With RPA@r2SCAN, we obtain for monoclinic NbVB$_8$ in C2/m, No. 12 a mixing energy relative to VB$_4$ and NbB$_4$ in the Immm structure of 28.05 meV atom⁻¹.